PtSnSe₄ [C2/m] by r2SCAN+rVV10 (remark: doubtful) => harmonic mean of the directional hole effective masses 0.443 m₀